## the reaction Ru(CH2CHCH2)2(cod)* + O* → Ru(cyclo[CCH2CH2CHCHCH2CH2CH])(CH2CHCH2)2* + OH* on Ru(0001) precovered with 7.5 O per nm², 1.59 nm² cell, cod: 1,5-cyclooctadiene
RPBE//rev-vdW-DF2 results
remark: the barrier may be too high, as the path starts above the reactants' lowest state
activation energy relative to the separately adsorbed reactants: 2.72 eV

## amorphous In-Ga-Zn-O (In:Ga:Zn = 3:2:1), 11 O atoms (those within 4 Å of the defect) at an O vacancy (charge +2; the missing O was bonded to 4 In; nearest metals In at 2.3 Å, In at 2.4 Å, In at 2.6 Å, In at 2.7 Å and Ga at 3.3 Å)
DFT-r2SCAN results
remark: not checked against measurements; a learned potential made the glass; the structure isn't a minimum in HSE06; without the cell's charged background, about 0.2 eV higher per unit of positive charge
mean initial-state O 1s core-level shift (CLS) in binding energy vs. the same atoms without the defect: 0.20 eV

## amorphous Ga-Zn oxide (Ga:Zn = 1:2), Zn atom (bonded to 4 O; 2.40 Å from the defect) at an O vacancy holding one H (charge +1; as H on metal; the missing O was bonded to 1 Ga and 3 Zn; nearest metals Ga at 1.8 Å, Zn at 2.3 Å, Zn at 2.4 Å, Zn at 2.5 Å and Zn at 3.6 Å)
LAK on r2SCAN geometries results
remark: such values missed their lab check; a learned potential made the glass
⁶⁷Zn quadrupolar coupling constant C_Q: -24.3 MHz

## amorphous oxide of Ga and Zn in the atomic ratio 1:1, H atom (neighbours Zn at 1.73 Å (which has 3 O), Zn at 1.78 Å (4 O), Ga at 2.09 Å (4 O); nearest O at 2.53 and 2.53 Å) at an O vacancy holding one H (charge +1; as H on metal; the missing O was bonded to 1 Ga and 3 Zn; nearest metals Zn at 1.7 Å, Zn at 2.0 Å, Ga at 2.1 Å, Zn at 2.9 Å and Ga at 3.4 Å)
HSE06 on r2SCAN geometries results
remark: such values missed their lab check, which had only other elements; a learned potential made the glass
²H C_Q: 0.049 MHz
asymmetry η_Q of the quadrupole coupling tensor: 0.79

## hydroxylated α-Al2O3(0001) (15.3 bridging OH nm⁻²), reaction O-H* + O-Ga(OH)2* → (O)2Ga(OH)* + H2O (condensation; following O-H* + GaMe3 → O-GaMe2* + CH4 and then O-GaMe2* + H2O → O-GaMe(OH)* + CH4 and then O-GaMe(OH)* + H2O → O-Ga(OH)2* + CH4; the grafted Ga is bonded to one O and one OH of the surface), 1.37 nm² surface cell
r2SCAN+rVV10 results
saddle-point distance R(H···O) of the bond formed in the reaction: 1.21 angstrom
saddle-point distance R(O···H) of the bond broken in the reaction: 1.23 angstrom
saddle-point distance R(Ga···O) of the bond broken in the reaction: 2.00 angstrom
lower limit on ν_i of the TS imaginary mode: 818 1/cm

## baddeleyite (zirconium dioxide), complex formed by a Nb dopant on a Zr site and a Cl dopant on an O site (Nb_Zr–Cl_O), -2 charge state, on the oxygen site with 3 zirconium neighbors between 2.05 and 2.16 Å
DFT-r2SCAN results
remark: such values missed their lab check
O 1s binding energy shift from the defect-free crystal in the initial-state approximation, for one atom 2.1 Å from the defect centre (lower value of 2 site types at this distance): -0.50 eV
initial-state O 1s core-level binding energy shift relative to the pristine crystal for an atom 2.1 Å from the defect center (higher value of 2 inequivalent site types at that distance): -0.15 eV
initial-state O 1s core-level binding energy shift relative to the pristine crystal for an atom 2.5 Å from the defect center: -0.12 eV
initial-state O 1s core-level binding energy shift relative to the pristine crystal for an atom 2.6 Å from the defect center: -0.76 eV
initial-state O 1s core-level binding energy shift relative to the pristine crystal for an atom 2.8 Å from the defect center: -0.31 eV
initial-state O 1s core-level binding energy shift relative to the pristine crystal for an atom 3.3 Å from the defect center: -0.22 eV

## hexagonal germania, S dopant on an O site (S_O), charge +1, spin 1/2, about C1 symmetry, nucleus: O with 2 Ge at 1.74 to 1.75 Å, 2.98 Å from the atom with the most spin
r2SCAN on HSE06 geometries results
remark: a lower, rearranged state exists
e²qQ/h for ¹⁷O: -7.08 MHz
Voronoi spin population of the atom: 0.038 electrons

## polar orthorhombic (Pca21) HfO2 with Ca on 6.25% of the cation sites and compensating vacancies on 3.12% of the O sites, (001) layer biaxially strained by -2%, one Hf30Ca2O62 quasirandom cell, no configurational averaging
r2SCAN+rVV10 results
d_mean(Ca), bond length: 2.283 angstrom